First-principles data

the reaction Mo(N(CH3)2)4* → Mo(CH3NCH2)(N(CH3)2)3* + H* on Mo(110) precovered with 1.7 N(CH3)2 per nm², 1.75 nm² cell; RPBE//rev-vdW-DF2 (remark: the reactant is unbound in this method, so this means little); activation energy (Ea) relative to the adsorbed reactant state: 0.50 eV
surface dissociation step AlH(CH₃)₂* + * → Al(CH₃)₂* + H* on Al/Sc-terminated Al₃Sc(111); optB88-vdW//rev-vdW-DF2 (remark: the same calculation in rev-vdW-DF2 missed its lab check); activation energy (Ea) relative to the adsorbed reactant state: 0.01 eV; saddle-point energy with respect to the gaseous reactant: -1.59 eV